According to PET-MAD-S 1.6 (machine-learned potential), AlIn5P4Sb2 (Cm) has a volume of 27.7 A^3/atom.
At the DFT-HSE06 level, AsO8PTl6 (P3) shows a volume of 22.5 A^3/atom.